First-principles data

We ran SevenNet-l3i5 (machine-learned potential) on Ti2ZrPb3O9 in P4mm (+2% [110] uniaxial strain) and found that its strain energy is 1.821 meV per atom and its uniaxial stress σ (positive in tension) is 1.903 GPa. When Ni3Sn4 in C2/m (-3% biaxial strain in the (100) plane) is calculated with PET-OMat-S (machine-learned potential), the strain energy is 16.57 meV per atom and the ⟨σ∥⟩ (tension positive) is -5.040 GPa. When In2Ga2SSe3 in P3m1 (+4.5% biaxial strain in the (0001) plane) is calculated with PET-OMat-S+D3(BJ) (machine-learned potential), the strain energy is 28.00 meV per atom and the ⟨σ∥⟩ (tension positive) is 3.550 GPa. We ran PET-OMat-S (machine-learned potential) on CrHf3C2N2 in P4mm ((001) plane strained biaxially by -1%) and found that its strain energy is 4.002 meV per atom and its ⟨σ∥⟩ (tension positive) is -5.677 GPa. We ran MACE-MPA-0 (machine-learned potential) on Al2Ni7Ge2 in P-6m2 ((0001) in-plane biaxial strain of -2.25%, no out-of-plane cell relaxation) and found that its strain energy is 17.91 meV per atom and its ⟨σ∥⟩ (tension positive) is -10.84 GPa. We ran r²SCAN on WHfO5 in Pm (+2.4% [001] uniaxial strain) and found that its strain energy is 2.129 meV per atom and its uniaxial stress σ (positive in tension) is 2.045 GPa. We ran PET-OMAD-S (machine-learned potential) on AlGaInN3 in Cc (-0.8% [010] uniaxial strain) and found that its strain energy is 0.537 meV per atom and its uniaxial stress σ (positive in tension) is -1.777 GPa. When Cu2O in Pn-3m (+1.5% uniaxial strain along [001], other dimensions held) is calculated with LDA+U, the strain energy is 1.321 meV per atom and the uniaxial stress σ (positive in tension) is 2.272 GPa. When MgZnAl4O8 in F-43m (+1.2% biaxial strain in the (001) plane) is calculated with rigid-ion Morse (force field), the strain energy is 1.744 meV per atom and the ⟨σ∥⟩ (tension positive) is 2.457 GPa. When CdTeMoO6 in P-421m ((001) plane strained biaxially by +2%) is calculated with r²SCAN+rVV10, the strain energy is 6.304 meV per atom and the ⟨σ∥⟩ (tension positive) is 3.544 GPa. When PdLaKO3 in C2/m ((010) plane strained biaxially by +1.6%) is calculated with SevenNet-l3i5 (machine-learned potential), the strain energy is 3.123 meV per atom and the ⟨σ∥⟩ (tension positive) is 1.818 GPa. We ran vdW-DF-C09 on PbSnO2 in Cmc21 ((001) in-plane biaxial strain of +4.5%, no out-of-plane cell relaxation) and found that its strain energy is 27.16 meV per atom and its ⟨σ∥⟩ (tension positive) is 4.888 GPa. When TiSrO3 in P63/mmc ((0001) plane strained biaxially by +2.4%) is calculated with PET-OMAD-S (machine-learned potential), the strain energy is 12.62 meV per atom and the ⟨σ∥⟩ (tension positive) is 6.717 GPa. We ran PET-MAD-S 1.6 (machine-learned potential) on a sheet of SnPbSSe (-0.75% biaxial strain in its plane) and found that its strain energy is 0.803 meV per atom and its mean in-plane 2D stress (positive = tensile) is -0.370 N/m. When Mo6IrAu in Pm-3 (+1% biaxial strain in the (110) plane) is calculated with PET-OMAD-S (machine-learned potential), the strain energy is 3.311 meV per atom and the ⟨σ∥⟩ (tension positive) is 3.471 GPa. When Zn3Mg5O8 in R3m ((0001) plane strained biaxially by -0.75%) is calculated with GGA-PBEsol, the strain energy is 1.225 meV per atom and the ⟨σ∥⟩ (tension positive) is -2.805 GPa. When γ-InSe in R3m ((0001) plane strained biaxially by +1%) is calculated with rVV10, the strain energy is 1.315 meV per atom and the ⟨σ∥⟩ (tension positive) is 0.672 GPa. We ran PET-MAD-S 1.6 (machine-learned potential) on HfO2 in P3121 (+1.5% [11-20]/[1-100] shear strain) and found that its strain energy is 8.309 meV per atom and its shear stress σs is 0.169 GPa. When SnHf3O8 in Amm2 ((001) plane strained biaxially by +3.6%) is calculated with PET-MAD-S 1.6+D3(BJ) (machine-learned potential), the strain energy is 49.54 meV per atom and the ⟨σ∥⟩ (tension positive) is 18.62 GPa. We ran GFN1-xTB (tight binding) on SnGeSi4N8 in Pm (+3% uniaxial strain along [001], other dimensions held) and found that its strain energy is 6.908 meV per atom and its uniaxial stress σ (positive in tension) is 6.232 GPa. We ran r²SCAN+D3(BJ) on AgAlSSe in R3m (+1.5% biaxial strain in the (0001) plane) and found that its strain energy is 2.472 meV per atom and its ⟨σ∥⟩ (tension positive) is 1.137 GPa. We ran GGA-PBEsol on berlinite (AlPO4) in P3121 (+0.8% biaxial strain in the (0001) plane) and found that its strain energy is 0.076 meV per atom and its ⟨σ∥⟩ (tension positive) is 0.524 GPa. We ran GFN1-xTB (tight binding) on GeSi3 in Pm (-1.5% biaxial strain in the (001) plane) and found that its strain energy is 5.659 meV per atom and its ⟨σ∥⟩ (tension positive) is -2.729 GPa. We ran GGA-PBEsol on Bi2AgS3Br in P21/m (+2.4% [100] uniaxial strain) and found that its strain energy is 1.476 meV per atom and its uniaxial stress σ (positive in tension) is 0.873 GPa.